First-principles data

Calculations on orthorhombic Sr2CaTa3O9 in Cmmm, no. 65 with DFT-LDA yield a density of states within about 0.4 eV of the Fermi level of 0.217 states/eV per atom. With DFT (PBEsol), we obtain for tetragonal WMoIrO9 in P4mm, no. 99 (remark: doubtful: the average over energy may be far from the value at the Fermi level itself, and can even change the other way) a density of states within about 0.4 eV of the Fermi level of 0.300 states/eV per atom. Calculations on Zr3Al3C5 in P63/mmc (at 3 GPa) with r2SCAN meta-GGA yield a density of states within about 0.4 eV of the Fermi level of 0.085 states/eV per atom. With WC, we obtain for monoclinic ScTi4TaGa8 in C2/m, no. 12 (-1% [001] uniaxial strain) a density of states within about 0.4 eV of the Fermi level of 0.678 states/eV per atom.